Relaxed structures from a DFT study of the ligand transfer F* + AlH(CH3)2 → H* + AlF(CH3)2, which hands H to a top Hf atom (originally bonded to 6 F) on amorphous HfF4

They can include metastable forms and reference structures, such as a clean host or a free molecule. Learned potentials proposed many of the starting structures, and made any amorphous part.

A slab (AlC2F84H7Hf21), relaxed in r2SCAN+rVV10 with the first 41 atoms held:
115
Lattice="11.8 0 0 0 11.8 0 0 0 30" pbc="T T F"
F 5.717 9.584 6
F 1.492 7.548 6.907
F 9.397 2.659 7.144
F 1.214 11.111 7.293
F 5.964 4.958 7.647
F 2.848 3.16 7.697
F 9.274 11.02 7.718
F 5.382 11.571 7.737
F 3.58 6.214 7.822
F 3.494 8.928 7.803
Hf 5.394 9.531 7.841
F 5.854 7.575 8.051
F 11.416 1.073 8.326
F 5.754 2.096 8.572
F 0.294 3.442 8.555
F 7.288 9.639 8.612
F 8.407 6.707 8.658
Hf 2.073 7.484 8.687
Hf 10.201 2.698 8.822
F 10.072 4.825 8.817
F 11.653 7.276 8.796
F 3.118 0.094 8.944
F 1.584 5.478 9.087
Hf 5.205 5.897 9.073
Hf 1.021 11.507 9.11
F 1.482 9.423 9.271
Hf 2.189 3.504 9.42
Hf 8.826 10.73 9.517
Hf 5.036 0.693 9.615
F 9.318 0.978 9.594
F 9.474 8.8 9.646
Hf 9.971 6.732 9.745
F 4.931 10.3 9.732
F 11.016 10.793 9.744
F 8.427 3.249 9.844
F 3.878 7.447 9.807
F 1.375 1.622 9.867
F 7.02 11.754 9.894
F 3.743 4.77 10.005
F 3.712 2.307 10.123
F 6.196 4.356 10.172
F 6.266 6.875 10.526
F 10.867 2.778 10.875
F 1.641 7.314 10.855
F 10.922 5.344 10.997
F 1.726 11.217 11.125
F 6.031 1.937 11.162
F 11.082 7.803 11.202
F 1.286 3.822 11.314
F 8.718 6.667 11.358
F 7.442 8.948 11.42
F 4.157 0.233 11.484
Hf 7.342 3.413 11.558
F 9.027 11.055 11.597
F 8.424 1.672 12.016
F 11.293 0.411 12.116
F 9.16 4.103 12.199
F 6.901 5.204 12.41
Hf 7.028 7.343 12.41
Hf 11.328 3.986 12.488
F 2.281 9.212 12.488
Hf 0.763 7.779 12.612
F 5.07 6.89 12.799
F 11.568 9.584 12.808
Hf 2.906 11.129 12.801
F 0.567 5.731 12.876
F 4.624 10.059 12.896
Hf 9.675 0.488 13.118
F 2.335 1.325 13.098
F 3.996 4.449 13.317
F 2.517 6.908 13.44
F 10.517 2.388 13.464
F 6.79 2.97 13.509
F 10.745 7.374 13.571
F 4.599 1.605 13.742
F 1.11 3.423 13.775
F 6.636 8.754 13.817
F 8.311 6.859 13.925
F 6.425 11.6 13.945
F 9.491 10.422 14.024
F 1.298 10.983 14.112
F 10.402 4.855 14.201
Hf 3.049 2.847 14.382
F 8.353 1.178 14.591
Hf 4.057 6.217 14.575
F 4.356 8.289 14.709
F 0.898 8.461 14.663
F 3.631 11.144 14.738
F 10.954 0.273 14.772
Hf 11.402 10.061 14.904
F 5.854 5.81 15.031
Hf 5.445 10.048 14.993
Hf 6.347 1.643 15.05
Hf 9.951 6.533 15.301
F 2.836 4.715 15.355
F 4.828 3.028 15.539
F 10.153 8.553 15.695
F 2.38 1.934 15.867
F 5.508 0.172 16.128
F 6.977 9.79 16.08
F 11.571 6.231 16.217
F 8.647 5.98 16.537
F 3.652 6.841 16.482
F 7.167 2.391 16.56
H 4.49 9.587 16.642
F 0.145 10.367 16.669
H 6.537 7.281 17.522
Al 4.146 8.206 17.658
H 1.656 8.736 17.888
C 5.868 7.615 18.32
C 2.501 8.656 18.574
H 6.387 8.419 18.849
H 5.763 6.779 19.018
H 2.571 9.612 19.1
H 2.247 7.893 19.315

A slab (AlC2F84H7Hf21), relaxed in r2SCAN+rVV10 with the first 41 atoms held:
115
Lattice="11.8 0 0 0 11.8 0 0 0 30" pbc="T T F"
F 5.717 9.584 6
F 1.492 7.548 6.907
F 9.397 2.659 7.144
F 1.214 11.111 7.293
F 5.964 4.958 7.647
F 2.848 3.16 7.697
F 9.274 11.02 7.718
F 5.382 11.571 7.737
F 3.58 6.214 7.822
F 3.494 8.928 7.803
Hf 5.394 9.531 7.841
F 5.854 7.575 8.051
F 11.416 1.073 8.326
F 5.754 2.096 8.572
F 0.294 3.442 8.555
F 7.288 9.639 8.612
F 8.407 6.707 8.658
Hf 2.073 7.484 8.687
Hf 10.201 2.698 8.822
F 10.072 4.825 8.817
F 11.653 7.276 8.796
F 3.118 0.094 8.944
F 1.584 5.478 9.087
Hf 5.205 5.897 9.073
Hf 1.021 11.507 9.11
F 1.482 9.423 9.271
Hf 2.189 3.504 9.42
Hf 8.826 10.73 9.517
Hf 5.036 0.693 9.615
F 9.318 0.978 9.594
F 9.474 8.8 9.646
Hf 9.971 6.732 9.745
F 4.931 10.3 9.732
F 11.016 10.793 9.744
F 8.427 3.249 9.844
F 3.878 7.447 9.807
F 1.375 1.622 9.867
F 7.02 11.754 9.894
F 3.743 4.77 10.005
F 3.712 2.307 10.123
F 6.196 4.356 10.172
F 6.264 6.875 10.527
F 10.868 2.777 10.875
F 1.641 7.313 10.855
F 10.923 5.344 10.997
F 1.725 11.219 11.125
F 6.031 1.937 11.163
F 11.083 7.804 11.201
F 1.287 3.821 11.314
F 8.718 6.668 11.359
F 7.443 8.949 11.416
F 4.156 0.234 11.485
Hf 7.343 3.414 11.559
F 9.027 11.056 11.597
F 8.423 1.673 12.017
F 11.295 0.409 12.118
F 9.161 4.102 12.198
F 6.902 5.205 12.409
Hf 7.028 7.346 12.409
Hf 11.33 3.986 12.488
F 2.279 9.213 12.487
Hf 0.762 7.778 12.611
F 5.073 6.889 12.806
F 11.565 9.582 12.808
Hf 2.904 11.129 12.801
F 0.568 5.73 12.875
F 4.622 10.059 12.895
Hf 9.675 0.488 13.119
F 2.335 1.325 13.104
F 3.995 4.454 13.324
F 2.517 6.91 13.441
F 10.52 2.387 13.464
F 6.793 2.974 13.511
F 10.743 7.369 13.567
F 4.601 1.615 13.74
F 1.112 3.425 13.777
F 6.637 8.761 13.813
F 8.307 6.861 13.926
F 6.424 11.604 13.942
F 9.49 10.423 14.023
F 1.298 10.98 14.115
F 10.403 4.853 14.199
Hf 3.05 2.849 14.385
F 8.354 1.177 14.592
Hf 4.054 6.222 14.582
F 4.358 8.292 14.708
F 0.896 8.458 14.661
F 3.632 11.149 14.736
F 10.954 0.271 14.774
Hf 11.401 10.06 14.903
Hf 6.348 1.645 15.05
F 5.848 5.814 15.046
Hf 5.446 10.051 14.992
Hf 9.948 6.53 15.297
F 2.839 4.718 15.363
F 4.83 3.028 15.544
F 10.15 8.551 15.69
F 2.378 1.939 15.87
F 5.511 0.173 16.127
F 6.976 9.788 16.079
F 11.569 6.231 16.214
F 8.648 5.965 16.531
F 3.639 6.858 16.486
F 7.172 2.389 16.559
H 4.489 9.59 16.64
F 0.147 10.356 16.669
H 6.515 7.21 17.513
Al 4.154 8.214 17.663
H 1.678 8.808 17.96
C 5.88 7.614 18.306
C 2.539 8.688 18.62
H 6.435 8.431 18.775
H 5.766 6.824 19.054
H 2.657 9.631 19.16
H 2.282 7.922 19.358

A slab (AlC2F84H7Hf21), relaxed in r2SCAN+rVV10 with the first 41 atoms held:
115
Lattice="11.8 0 0 0 11.8 0 0 0 30" pbc="T T F"
F 5.717 9.584 6
F 1.492 7.548 6.907
F 9.397 2.659 7.144
F 1.214 11.111 7.293
F 5.964 4.958 7.647
F 2.848 3.16 7.697
F 9.274 11.02 7.718
F 5.382 11.571 7.737
F 3.58 6.214 7.822
F 3.494 8.928 7.803
Hf 5.394 9.531 7.841
F 5.854 7.575 8.051
F 11.416 1.073 8.326
F 5.754 2.096 8.572
F 0.294 3.442 8.555
F 7.288 9.639 8.612
F 8.407 6.707 8.658
Hf 2.073 7.484 8.687
Hf 10.201 2.698 8.822
F 10.072 4.825 8.817
F 11.653 7.276 8.796
F 3.118 0.094 8.944
F 1.584 5.478 9.087
Hf 5.205 5.897 9.073
Hf 1.021 11.507 9.11
F 1.482 9.423 9.271
Hf 2.189 3.504 9.42
Hf 8.826 10.73 9.517
Hf 5.036 0.693 9.615
F 9.318 0.978 9.594
F 9.474 8.8 9.646
Hf 9.971 6.732 9.745
F 4.931 10.3 9.732
F 11.016 10.793 9.744
F 8.427 3.249 9.844
F 3.878 7.447 9.807
F 1.375 1.622 9.867
F 7.02 11.754 9.894
F 3.743 4.77 10.005
F 3.712 2.307 10.123
F 6.196 4.356 10.172
F 6.254 6.871 10.538
F 10.864 2.759 10.869
F 1.64 7.332 10.858
F 10.913 5.329 10.994
F 1.723 11.212 11.125
F 6.03 1.942 11.168
F 11.071 7.768 11.239
F 1.302 3.798 11.3
F 8.7 6.671 11.354
F 7.408 8.957 11.423
F 4.155 0.229 11.482
Hf 7.344 3.425 11.556
F 9.023 11.053 11.597
F 8.405 1.666 12.034
F 11.292 0.377 12.12
F 9.15 4.096 12.198
F 6.881 5.222 12.409
Hf 7.013 7.353 12.42
Hf 11.349 3.974 12.477
F 2.276 9.21 12.484
Hf 0.778 7.747 12.641
F 0.654 5.7 12.813
F 5.075 7.069 12.848
F 11.538 9.541 12.835
F 4.635 10.059 12.85
Hf 2.885 11.121 12.787
Hf 9.677 0.488 13.12
F 2.375 1.315 13.063
F 4.055 4.437 13.33
F 10.524 2.369 13.446
F 6.794 2.987 13.514
F 2.544 6.938 13.493
F 10.8 7.278 13.643
F 1.123 3.365 13.742
F 4.638 1.528 13.792
F 8.312 6.909 13.942
F 6.74 8.853 13.855
F 6.554 11.578 13.911
F 9.46 10.44 14.041
F 10.503 4.832 14.138
F 1.294 10.997 14.09
Hf 3.078 2.858 14.34
F 8.384 1.23 14.633
Hf 4.049 6.252 14.689
F 0.921 8.478 14.671
F 10.952 0.26 14.776
F 3.633 11.04 14.765
F 5.912 5.887 14.945
F 4.332 8.411 14.879
Hf 11.395 10.041 14.913
Hf 5.472 10.093 14.869
Hf 6.388 1.686 15.051
F 2.782 4.655 15.299
Hf 9.886 6.463 15.319
F 4.883 3.062 15.509
F 10.149 8.545 15.634
F 2.479 1.891 15.827
F 8.633 4.904 15.841
F 5.584 0.129 16.064
F 11.505 6.156 16.216
F 6.341 9.463 16.419
F 3.655 6.647 16.484
F 7.144 2.42 16.611
F 0.153 10.352 16.673
H 8.999 6.836 17.028
H 5.763 4.852 17.608
Al 8.26 5.325 17.598
H 6.02 6.593 17.634
C 6.4 5.643 18.012
H 10.572 4.357 18.191
C 9.579 4.368 18.647
H 9.267 3.326 18.774
H 6.256 5.641 19.097
H 9.69 4.79 19.649

A slab (F83HHf21), relaxed in r2SCAN+rVV10 with the first 41 atoms held:
105
Lattice="11.8 0 0 0 11.8 0 0 0 30" pbc="T T F"
F 5.717 9.584 6
F 1.492 7.548 6.907
F 9.397 2.659 7.144
F 1.214 11.111 7.293
F 5.964 4.958 7.647
F 2.848 3.16 7.697
F 9.274 11.02 7.718
F 5.382 11.571 7.737
F 3.58 6.214 7.822
F 3.494 8.928 7.803
Hf 5.394 9.531 7.841
F 5.854 7.575 8.051
F 11.416 1.073 8.326
F 5.754 2.096 8.572
F 0.294 3.442 8.555
F 7.288 9.639 8.612
F 8.407 6.707 8.658
Hf 2.073 7.484 8.687
Hf 10.201 2.698 8.822
F 10.072 4.825 8.817
F 11.653 7.276 8.796
F 3.118 0.094 8.944
F 1.584 5.478 9.087
Hf 5.205 5.897 9.073
Hf 1.021 11.507 9.11
F 1.482 9.423 9.271
Hf 2.189 3.504 9.42
Hf 8.826 10.73 9.517
Hf 5.036 0.693 9.615
F 9.318 0.978 9.594
F 9.474 8.8 9.646
Hf 9.971 6.732 9.745
F 4.931 10.3 9.732
F 11.016 10.793 9.744
F 8.427 3.249 9.844
F 3.878 7.447 9.807
F 1.375 1.622 9.867
F 7.02 11.754 9.894
F 3.743 4.77 10.005
F 3.712 2.307 10.123
F 6.196 4.356 10.172
F 6.273 6.848 10.531
F 10.86 2.771 10.878
F 1.662 7.321 10.865
F 10.916 5.333 11
F 1.717 11.214 11.131
F 6.026 1.932 11.169
F 11.095 7.786 11.217
F 1.289 3.802 11.306
F 8.682 6.65 11.326
F 4.144 0.242 11.477
Hf 7.346 3.409 11.543
F 7.395 8.913 11.525
F 9.025 11.047 11.602
F 8.418 1.662 12.019
F 11.291 0.401 12.122
F 9.155 4.1 12.229
F 6.875 5.182 12.377
Hf 11.335 3.985 12.484
Hf 6.972 7.294 12.492
F 2.291 9.226 12.505
F 4.933 7.179 12.643
Hf 0.79 7.771 12.623
F 0.63 5.706 12.832
F 11.567 9.57 12.823
Hf 2.883 11.15 12.792
F 4.629 10.099 12.865
Hf 9.674 0.488 13.121
F 2.369 1.353 13.053
F 4.182 4.458 13.288
F 10.513 2.385 13.46
F 6.796 2.961 13.504
F 2.512 6.936 13.541
F 10.835 7.327 13.601
F 1.107 3.378 13.746
F 4.613 1.513 13.799
F 8.457 6.985 13.845
F 6.677 8.829 13.921
F 9.481 10.43 14.049
F 6.548 11.55 13.958
F 1.277 11.039 14.086
F 10.484 4.861 14.235
Hf 3.087 2.902 14.319
F 6.137 6.249 14.466
Hf 4.166 6.274 14.517
F 8.375 1.222 14.618
F 0.919 8.499 14.687
F 10.943 0.281 14.781
F 3.583 11.024 14.782
F 4.243 8.398 14.867
Hf 5.423 10.081 14.902
Hf 11.408 10.068 14.908
Hf 6.373 1.664 15.05
F 2.781 4.748 15.159
Hf 9.966 6.513 15.323
F 4.898 3.112 15.457
F 10.18 8.536 15.696
F 2.495 1.961 15.817
F 5.519 0.135 16.067
H 8.465 5.96 16.199
F 4.261 6.356 16.388
F 6.214 9.461 16.49
F 7.118 2.35 16.621
F 11.275 6.108 16.601
F 0.157 10.38 16.669

A slab (AlC2F84H7Hf21), relaxed in r2SCAN+rVV10 with the first 41 atoms held:
115
Lattice="11.8 0 0 0 11.8 0 0 0 30" pbc="T T F"
F 5.717 9.584 6
F 1.492 7.548 6.907
F 9.397 2.659 7.144
F 1.214 11.111 7.293
F 5.964 4.958 7.647
F 2.848 3.16 7.697
F 9.274 11.02 7.718
F 5.382 11.571 7.737
F 3.58 6.214 7.822
F 3.494 8.928 7.803
Hf 5.394 9.531 7.841
F 5.854 7.575 8.051
F 11.416 1.073 8.326
F 5.754 2.096 8.572
F 0.294 3.442 8.555
F 7.288 9.639 8.612
F 8.407 6.707 8.658
Hf 2.073 7.484 8.687
Hf 10.201 2.698 8.822
F 10.072 4.825 8.817
F 11.653 7.276 8.796
F 3.118 0.094 8.944
F 1.584 5.478 9.087
Hf 5.205 5.897 9.073
Hf 1.021 11.507 9.11
F 1.482 9.423 9.271
Hf 2.189 3.504 9.42
Hf 8.826 10.73 9.517
Hf 5.036 0.693 9.615
F 9.318 0.978 9.594
F 9.474 8.8 9.646
Hf 9.971 6.732 9.745
F 4.931 10.3 9.732
F 11.016 10.793 9.744
F 8.427 3.249 9.844
F 3.878 7.447 9.807
F 1.375 1.622 9.867
F 7.02 11.754 9.894
F 3.743 4.77 10.005
F 3.712 2.307 10.123
F 6.196 4.356 10.172
F 6.229 6.879 10.549
F 10.847 2.765 10.872
F 1.62 7.337 10.86
F 10.906 5.329 10.995
F 1.745 11.211 11.118
F 6.034 1.944 11.172
F 1.295 3.793 11.298
F 8.676 6.649 11.324
F 11.044 7.756 11.276
F 7.414 8.963 11.433
F 4.191 0.21 11.492
Hf 7.35 3.428 11.546
F 9.033 11.049 11.596
F 11.309 0.38 12.1
F 8.401 1.66 12.052
F 9.141 4.101 12.203
F 6.859 5.213 12.398
Hf 7.022 7.347 12.415
Hf 11.331 3.988 12.492
F 2.285 9.192 12.471
Hf 0.774 7.739 12.665
F 0.664 5.695 12.805
Hf 2.906 11.092 12.773
F 5.103 7.051 12.924
F 11.568 9.553 12.851
F 4.635 9.999 12.856
Hf 9.704 0.48 13.114
F 2.407 1.303 13.053
F 4.054 4.408 13.36
F 10.511 2.364 13.45
F 6.818 3.007 13.517
F 2.552 6.918 13.517
F 4.676 1.577 13.725
F 1.124 3.349 13.746
F 10.839 7.295 13.726
F 8.32 6.861 13.879
F 6.767 8.849 13.88
F 6.489 11.593 13.87
F 9.49 10.447 14.049
F 10.522 4.832 14.135
F 1.348 11.009 14.086
Hf 3.052 2.844 14.342
F 8.353 1.176 14.638
Hf 4.052 6.227 14.73
F 0.987 8.505 14.679
F 3.704 11.095 14.748
F 10.983 0.275 14.762
F 4.335 8.402 14.924
Hf 5.486 10.057 14.884
Hf 11.446 10.054 14.937
Hf 6.357 1.656 14.962
F 5.881 5.754 15.008
F 2.783 4.628 15.331
Hf 9.807 6.506 15.404
F 4.879 2.969 15.558
F 10.266 8.595 15.695
F 2.472 1.851 15.82
F 8.668 4.813 15.854
F 5.665 0.16 16.09
F 7.264 2.622 16.457
F 11.254 6.087 16.522
F 3.674 6.621 16.527
F 6.317 9.496 16.468
H 8.603 7.104 16.639
F 0.271 10.448 16.658
Al 8.043 4.074 17.375
H 10.216 2.755 17.469
H 5.578 4.601 17.836
H 6.534 6.074 17.801
C 6.541 5.032 18.125
C 9.604 3.287 18.205
H 10.251 4.044 18.658
H 9.355 2.572 18.994
H 6.573 5.036 19.218
